Computed values

Q: What does r2SCAN+rVV10 give for one Ta atom on free-standing pristine monolayer 1H-WSe2, at 6% biaxial tension (where it lands) (remark: the spin state depends on the k-mesh)?
A: The Hirshfeld moment on Ta is 2.72 μ_B and the total magnetic moment is 3 μ_B.